Simulation summary

According to PBEsol, Mo5Nb3 (#12) has an average Nb-site bond length (8 nearest neighbors) of 2.755 Å.